With GGA-PBEsol, we obtain for neutral Va_Mg (site 3 of 3) in Mg3YPd4 [P4/mmm, #123] (32 atoms per supercell, pure elements as reference) an E_form of 2.69 eV.
With r²SCAN+rVV10, we obtain for neutral Va_Co in HfCo2P2 [P-3m1, #164] (30 atoms per supercell, pure elements as reference) an E_form of 1.08 eV.
With GGA-PBEsol, we obtain for a neutral Co vacancy in Fe2CoPt9 [P4/mmm] (48-atom cell, from the pure elements) (remark: not the ground state) an E_form of 0.63 eV.
With HSE, we obtain for neutral N_i in Zr4BN2 [P2_1/m, #11] (28 atoms per supercell, pure elements as reference) (remark: doubtful: it includes the strain energy of another functional's geometry) an E_form of -2.54 eV.
Calculations on neutral B_i in Ba4ScNb3O12 [Im-3m, #229] (40 atoms per supercell, pure elements as reference) with HSE (remark: doubtful: it includes the strain energy of another functional's geometry) yield an E_form of 3.81 eV.
Calculations on neutral Va_Li in Cs2Na3LiAs2 [Pm, #6] (32 atoms per supercell, pure elements as reference) with LDA (remark: doubtful: it includes the strain energy of another functional's geometry) yield an E_form of 1.25 eV.
With HSE06+D3(BJ), we obtain for neutral Va_Te in ZrPtSe2Te2 [P-3m1, #164] (24 atoms per supercell, pure elements as reference) (remark: doubtful: it includes the strain energy of another functional's geometry) an E_form of 2.29 eV.
Calculations on neutral Va_As (site 3 of 3) in Ga7As6Sb [I-4m2, #119] (28 atoms per supercell, pure elements as reference) with AM05 (remark: doubtful: it includes the strain energy of another functional's geometry) yield an E_form of 2.76 eV.
Calculations on a neutral B interstitial in Sr2Rh5Zn5 [Pmmm] (24-atom cell, from the pure elements) with r²SCAN+D3(BJ)-ATM+SOC (remark: doubtful: it includes the strain energy of another functional's geometry) yield an E_form of 0.21 eV.
Calculations on neutral Ir_i in YZrIr [P31m, #157] (27 atoms per supercell, pure elements as reference) with r²SCAN yield an E_form of 0.85 eV.
With GGA-PBEsol, we obtain for a neutral Ti vacancy (14-fold site) in Ti3RuPd4 [P4/mmm] (32-atom cell, from the pure elements) an E_form of 3.53 eV.
With LDA, we obtain for a neutral Rh interstitial in BaIrRhO6 [P312] (27-atom cell, from the pure elements) (remark: doubtful: it includes the strain energy of another functional's geometry) an E_form of -1.30 eV.
With r²SCAN, we obtain for neutral Al_i in ordered In0.5Al0.5Sb [Pm, #6] (48 atoms per supercell, pure elements as reference) (remark: doubtful) an E_form of 2.41 eV.
Calculations on neutral H_i in MnGa4Al [I4/mcm, #140] (24 atoms per supercell, pure elements as reference) with SevenNet-0 (machine-learned potential) yield an E_form of 0.53 eV.
With LDA, we obtain for neutral Va_S in KMgAgS2 [P2/c, #13] (40 atoms per supercell, pure elements as reference) (remark: doubtful: it includes the strain energy of another functional's geometry) an E_form of 3.02 eV.
Calculations on neutral Se_Zn (site 3 of 5) in HgZn5Se3Te3 [P3m1, #156] (36 atoms per supercell, pure elements as reference) with BLYP (remark: doubtful: it includes the strain energy of another functional's geometry) yield an E_form of 2.91 eV.
Calculations on a neutral Ga-on-Zn antisite in Sc3ZnGa2 [P4/mmm] (24-atom cell, from the pure elements) with PET-OMAD-S (machine-learned potential) yield an E_form of -0.54 eV.
With SOGGA11, we obtain for a neutral Ag vacancy (site 3 of 3) in MgSc4Ag5 [P4/mmm] (40-atom cell, from the pure elements) (remark: doubtful: it includes the strain energy of another functional's geometry) an E_form of 0.92 eV.
With r²SCAN+rVV10+SOC, we obtain for neutral Hf_Cu (13-fold site) in ordered Hf0.5Ti1.5Cu [P4mm, #99] (24 atoms per supercell, pure elements as reference) an E_form of 2.09 eV.
With vdW-DF2, we obtain for a neutral Se vacancy in Na2FeSe2 [Ibam] (30-atom cell, from the pure elements) (remark: not the ground state; doubtful: it includes the strain energy of another functional's geometry) an E_form of 3.11 eV.
Calculations on neutral Al_Pd in Ca3Pd4Al4 [I-42m, #121] (33 atoms per supercell, pure elements as reference) with GGA-PBEsol yield an E_form of 1.43 eV.
Calculations on a neutral Na-on-Bi antisite in NaSc2BiO6 [R3] (40-atom cell, from the pure elements) with optPBE-vdW (remark: doubtful: it includes the strain energy of another functional's geometry) yield an E_form of 4.92 eV.
Calculations on neutral Va_As in Ca2Rh3As [R-3m, #166] (24 atoms per supercell, pure elements as reference) with SG4 (remark: doubtful: it includes the strain energy of another functional's geometry) yield an E_form of 4.20 eV.
With r²SCAN, we obtain for neutral Va_Te (next to 1 Sc, 3 Tl and 2 Y) in YScTl2Te4 [P2/m, #10] (32 atoms per supercell, pure elements as reference) an E_form of 3.55 eV.
Calculations on neutral Va_Sc in YScCu [I4mm, #107] (27 atoms per supercell, pure elements as reference) with GGA-PBEsol yield an E_form of 1.43 eV.
With GGA-PBEsol, we obtain for neutral Va_In (site 7 of 7) in In7GaP6As2 [Pm, #6] (32 atoms per supercell, pure elements as reference) an E_form of 3.46 eV.
Calculations on neutral Sn_Sc (site 1 of 2) in Sc4SnBiN2 [P-6m2, #187] (32 atoms per supercell, pure elements as reference) with r²SCAN yield an E_form of 4.42 eV.
With HSE, we obtain for neutral As_Al in ordered In0.75Al0.25As [I-42m, #121] (40 atoms per supercell, pure elements as reference) (remark: doubtful: it includes the strain energy of another functional's geometry) an E_form of 2.58 eV.
Calculations on neutral Nb_Ta in ordered Ta0.5Nb0.5W3 [Cmmm, #65] (32 atoms per supercell, pure elements as reference) with PET-OMat-S (machine-learned potential) yield an E_form of 0.16 eV.
Calculations on a neutral Y vacancy (site 1 of 2) in Y3Ag2Si4 [C2/m] (27-atom cell, from the pure elements) with HSE (remark: doubtful: it includes the strain energy of another functional's geometry) yield an E_form of 3.94 eV.
With MACE-MPA-0 (machine-learned potential), we obtain for neutral Ti_Zn in Ti2Ni9Zn [P4/mmm, #123] (48 atoms per supercell, pure elements as reference) an E_form of -1.22 eV.
Calculations on neutral Cd_K (6-fold site) in K2Cd3SnP4 [P1, #1] (30 atoms per supercell, pure elements as reference) with r²SCAN yield an E_form of 2.19 eV.